Computed values

r²SCAN+rVV10 run on rhombohedral Cs3NpS8Sm3 [R-3m] (remark: 4f levels left out) finished: energy of formation including the spin-orbit interaction = -2.094 eV atom⁻¹